Calculated properties

Formula	Space group	Case	Method	Defect formation energy [eV]
GaAs2O6	P63, #173	neutral oxygen vacancy, O-rich chemical potentials	r²SCAN	2.38
double perovskite Sr2YBiO6	-	neutral oxygen vacancy, O-rich chemical potentials	r2SCAN+rVV10	3.28
barium iron oxide (Ba3Fe2O7)	I4/mmm, #139	neutral oxygen vacancy, O-rich chemical potentials	r2SCAN+U	0.42
MgScHfN3	C2/m	neutral N vacancy, N-rich	r²SCAN	3.65
Ba2AgBr3	P21/m	neutral Br vacancy, Br-rich	r2SCAN+rVV10	3.59
CaMn(BO3)2	R-3, #148	neutral oxygen vacancy, O-rich chemical potentials	r2SCAN+rVV10	3.64
Sr3Ge2Si2Te	I-42m	neutral Te vacancy, Te-rich	r2SCAN+rVV10	3.50
Li2Tl3AgIn6Se12	Cm, #8	neutral indium vacancy, In-rich chemical potentials	r2SCAN+rVV10	3.62
calcium beryllium nitride (CaBe2N2)	I4/mcm, #140	neutral nitrogen vacancy, N-rich chemical potentials	r²SCAN	4.62
bixbyite In2O3	Ia-3	neutral O vacancy, O-rich	r²SCAN	4.04
CrZr31O15N33	P1, #1	neutral nitrogen vacancy, N-rich chemical potentials	r²SCAN	0.97
calcium mercury tin telluride (Ca6HgSn2Te9)	P-31m, #162	neutral calcium vacancy, Ca-rich chemical potentials	r²SCAN	4.50
Eu2Mo3O12	C2/c	neutral O vacancy, O-rich	r²SCAN	-0.69
cesium silver tantalum telluride (Cs2AgTaTe4)	Fddd, #70	neutral silver vacancy, Ag-rich chemical potentials	r2SCAN+rVV10	1.09
Pt2In3 intermetallic	P3m1, #156	neutral platinum vacancy, Pt-rich chemical potentials	r²SCAN	0.17
alpha-Al2O3	R-3c	neutral O vacancy, O-rich	r²SCAN	7.46
barium nickel oxide (BaNiO3)	R-3m, #166	neutral oxygen vacancy, O-rich chemical potentials	r²SCAN	0.89
Sc4HfSiO4(AsO4)4	Imma, #74	neutral oxygen vacancy, O-rich chemical potentials	r²SCAN	2.03
palladium thorium selenide (PdThSe2)	P21/c, #14	neutral selenium vacancy, Se-rich chemical potentials	r²SCAN	1.93
hafnium antimonide (Hf2Sb)	I4/mmm, #139	neutral hafnium vacancy, Hf-rich chemical potentials	r²SCAN	0.77
Ba4Sr8Ca4LaAsS16	I4/m, #87	neutral sulfur vacancy, S-rich chemical potentials	r2SCAN+rVV10	5.23
Mg7VO8	Fm-3m	neutral Mg vacancy, Mg-rich	r²SCAN	1.72
cerium zinc zirconium nitride (Ce2ZnZr5N10)	Cm, #8	neutral nitrogen vacancy, N-rich chemical potentials	r²SCAN	0.19
beryllium titanium nitride (BeTiN2)	P63mc, #186	neutral nitrogen vacancy, N-rich chemical potentials	r²SCAN	3.17